DFT results

Q: What does AM05 give for Cd substituting for Ag (site 1 of 3) in Ag5Cu4 [R3] (1 in 20) (remark: doubtful: it includes the strain energy of another functional's geometry)?
A: The substitution energy is -0.17 eV.

Task: estimate the r²SCAN result for the (110) surface of HfMnAu4 [P4/mmm] (9.8 Å film).
Answer: net magnetic moment 0.67 μB per atom

Q: What does GW (G0W0@r2SCAN) give for In substituting for Si in GeSiO4 [I-4] (20% In)?
A: The calculated widest gap near the Fermi level is 4.782 eV and the calculated gap between filled and empty levels is 1.181 eV.

Q: What does PET-OMAD-S (machine-learned potential) give for the (311) surface of tricopper silicide (Cu3Si) [Pm-3m] (9.7 Å film)?
A: The surface energy is 1.58 J/m².